First-principles data

According to DFT (r2SCAN), an interstitial vanadium atom in polar orthorhombic HfO2 [Pca21, #29] (at the lowest point of the migration energy curve) (remark: depends on the cell's size; not checked against measurements) has a trace of the relaxation volume tensor for q = +2, EF at the VBM of 18.4 Å3 and a relaxation volume (charge state +2, electron reservoir at the CBM) of 22.0 Å3. According to hybrid DFT (HSE06), Ru incorporated on the Si sublattice (RuSi) in 3C-SiC (global-minimum configuration found for each charge state) (remark: not checked against measurements) has a relaxation volume of the defect with charge 0 of 5.2 Å3, a dE_f/dε for biaxial strain in the (001) plane, tension positive, q = 0 of -100 meV/% and a dE_f/dε (uniaxial stress ∥ [110], tensile ε > 0, q = 0) of -53 meV/%.